With r2SCAN meta-GGA, we obtain for Sr on Ga's site in zinc-blende GaAs in F-43m a r_min(Sr–As), charge state q = 0 of 2.79 angstrom, a Δr(Sr) from the lattice site, q = 0 of 1.02 angstrom, a r_min(Sr–As), charge state q = -1 of 2.81 angstrom and a Δr(Sr) from the lattice site, q = -1 of 0.96 angstrom.